Computed values

| Formula | Symmetry | Method | Calculated band-gap energy [eV] |
|---|---|---|---|
| WSTe | No. 8 | HISS | 0.85 |